Computed values

At the r²SCAN level, ZrTa2C2 (space group No. 8) (non-spin-polarized) shows a formation energy of -0.70 eV atom⁻¹.
At the a test of r2SCAN's magnetic order (no splitting calculated) level, CuFeVO5 (space group No. 62) (remark: not an altermagnet) shows an average altermagnetic spin splitting (HSE06) of 0.000 eV.
According to r2SCAN+rVV10, Tl2YCuSe3 (space group No. 194) has a crystallographic density Dx of 7.21 g/cm^3, an energy relative to competing phases of 10 meV/atom and a cohesive energy (E_coh) of 4.08 eV atom⁻¹.
According to r2SCAN+rVV10, GaSnTaO6 (space group No. 14) has a crystallographic density Dx of 7.82 g/cm^3 and a cohesive energy (E_coh) of 5.99 eV atom⁻¹.
At the r2SCAN+U level, CuBeO2 (space group No. 33) shows a shear modulus of 81 GPa and an E of 211 GPa.
At the r2SCAN+rVV10 level, Ti3AlP4 (space group No. 156) shows a formation energy of -1.10 eV atom⁻¹.
At the HSE level, Li3MnSiO4(O2) (space group No. 11) shows a largest atomic magnetic moment of 3.39 μB, a net magnetization of 0.00 T and a min(E_non-FM) − EFM of -2 meV per magnetic atom.
According to r²SCAN, Ti2TaVN6 (space group No. 99) (remark: the magnetic order is undecided) has a largest atomic magnetic moment of 0.15 μB, a net magnetization of 0.03 T, a magnitude of the spin polarization at the Fermi level of 53 % and a min(E_non-FM) − EFM of 2 meV per magnetic atom.
According to r2SCAN+rVV10, In2RuMoSe6 (space group No. 166) has a formation energy of -0.42 eV atom⁻¹.
According to r²SCAN, Ba2NiAlN3 (space group No. 26) has a mean atomic volume of 17.9 Å3/atom.
At the diffusion Monte Carlo on cohesion (with LDA's fixed nodes, against r2SCAN) level, CaScIO6 (space group No. 163) shows a cohesive energy correction ΔE_coh from diffusion quantum Monte Carlo of -0.13 eV atom⁻¹.
According to r2SCAN+rVV10, HfSnMoTe6 (space group P1) has a mean atomic volume of 30.1 Å3/atom.
At the r2SCAN+rVV10 level, Mn3CoP3 (space group C2/m) shows a formation energy of -0.59 eV atom⁻¹.
At the derived from r2SCAN and from the RPA on formation and cohesion (on r2SCAN's orbitals) level, CaIrGe2 (space group No. 63) shows a discrepancy in energy of formation between the random-phase approximation and the exchange-correlation functional of 0.10 eV atom⁻¹.
According to r2SCAN+rVV10, MgC (space group No. 136) has a net spin moment of 0.00 Bohr magnetons per atom.
At the r2SCAN+rVV10 level, GaGeF7 (space group No. 131) shows a crystallographic density Dx of 3.27 g/cm^3, an energy relative to competing phases of 108 meV/atom and a cohesive energy (E_coh) of 4.11 eV atom⁻¹.
At the r²SCAN level, nickel(II) orthosilicate olivine shows a net spin moment of 0.00 Bohr magnetons per atom.
According to HSEsol, BaSb2Te4 (space group No. 14) has a calculated Eg of 0.83 eV.
At the HSE level, Cd4AsPI2 (space group No. 121) shows a calculated Eg of 1.57 eV.
According to r²SCAN, NaHgP (space group P63/mmc) has a crystallographic density Dx of 6.12 g/cm^3, an energy relative to competing phases of 67 meV/atom, a cohesive energy (E_coh) of 1.93 eV atom⁻¹ and an electronic DOS g(EF) of 0.02 per eV per atom.
According to HSE06+D3, GeSb2Se5 (space group No. 11) has a calculated direct band gap of 1.11 eV and a crystallographic density Dx of 5.58 g/cm^3.
At the r²SCAN level, Y2Pt3Si (space group No. 11) shows a crystallographic density Dx of 11.39 g/cm^3, an energy relative to competing phases of 50 meV/atom, a cohesive energy (E_coh) of 6.24 eV atom⁻¹ and an electronic DOS g(EF) of 0.40 per eV per atom.
At the r²SCAN level, dichromium carbide (space group No. 164) (non-spin-polarized) shows a crystallographic density Dx of 6.64 g/cm^3, a cohesive energy (E_coh) of 4.75 eV atom⁻¹ and an electronic DOS g(EF) of 0.691 per eV per atom.
At the r2SCAN+rVV10 level, HfMoO5 (space group No. 14) shows a mean atomic volume of 13.6 Å3/atom.